compound  system  functional  Q_Bader(I), q = +2 [e]  Q_Bader(I), q = 0 [e]
luzonite Ga3AlAs4  I incorporated on the As sublattice (IAs), ordered alloy  r²SCAN  -0.53  -0.58